Computed values

monoclinic Ag₂SSe₃SiZn (Cm), constrained to the Ag₂CdSiSSe₃ lattice
functional: HSE06
calculated smallest direct gap: 1.358 eV

InAlSe2 (I-42d), at 0.5 GPa
functional: PET-OMAD-S (machine-learned potential)
volume: 26.1 Å³ per atom